Computed values

transition-state theory on RPBE run on one Mo atom adsorbed on two Ru monolayers grown pseudomorphically on Cu(111) (remark: not checked against measurements; the adatom is partly embedded, or the surface buckles under it; probably depends on the cell's size; the added element's arrangement is assumed; the prefactor is assumed, and may be tenfold off) finished: adatom hop rate per path along the easy diffusion direction at 25 °C = 2.7e-07 s⁻¹, adatom hop rate per path along the easy diffusion direction at 100 °C = 0.0027 s⁻¹, adatom hop rate per path along the easy diffusion direction at 250 °C = 100 s⁻¹, adatom hop rate per path along the easy diffusion direction at 400 °C = 38000 s⁻¹